CsKCa2Sb2 in P4mm, no. 99 by PET-OMat-S (machine-learned potential) -> shear modulus (Hill average) 8.12 GPa, Young's modulus (Hill average) 21.12 GPa, elastic constant C11 35.21 GPa, elastic constant C12 5.63 GPa, elastic constant C13 12.54 GPa, elastic constant C33 27.16 GPa
RhCo6Pd in P-6m2, no. 187 by DFT (LDA) -> net magnetic moment 1.39 μB/atom
MgCdNi4Ga2 in Cmmm, no. 65 by DFT-PBEsol (remark: doubtful: it relaxed to a cell whose proportions differ from the given one's by over 8%; without LO-TO splitting) -> highest zone-center phonon frequency 331 cm-1
Sn2GeSe3 in C2/m, no. 12, ordered variant in C2/m by DFT-PBEsol -> volume 24.6 Å³/atom